Simulation summary

* In3La9C2 (#164): r²SCAN (remark: the magnetic order is undecided) net magnetic moment μ 0.1 μ_B/atom
* Y2AgTe (Cmcm): HSE net magnetic moment μ 0.0 μ_B/atom
* CrLiRbO4 (#159): r²SCAN net magnetic moment μ 0.0 μ_B/atom
* In2Cd3S6 (#8): r2SCAN+rVV10 net magnetic moment μ 0.0 μ_B/atom
* SnCdCu2Te2S2 (#42): r2SCAN+rVV10 net magnetic moment μ 0.0 μ_B/atom
* La2O(CN2)2 (C2/c): HSE net magnetic moment μ 0.0 μ_B/atom
* Cu2ZnSiSe4 (Pmn21): r²SCAN net magnetic moment μ 0.0 μ_B/atom
* Ca2Ta15O32 (R-3): r²SCAN net magnetic moment μ 0.0 μ_B/atom
* YSbTe (#129): r2SCAN+rVV10 net magnetic moment μ 0.0 μ_B/atom
* NbLiN2 (#62): HSE net magnetic moment μ 0.0 μ_B/atom
* KAuSn (I4/mmm): r²SCAN net magnetic moment μ 0.0 μ_B/atom
* magnesium aluminum oxide spinel: r²SCAN net magnetic moment μ 0.0 μ_B/atom
* Sn2ZnMgSr (#129): r²SCAN net magnetic moment μ 0.0 μ_B/atom
* MoTi4Se4 (#87): r²SCAN net magnetic moment μ 0.0 μ_B/atom
* Cd2SiS4 (#82): r2SCAN+rVV10 net magnetic moment μ 0.0 μ_B/atom
* HfSnO4 (P2/c): HSE net magnetic moment μ 0.0 μ_B/atom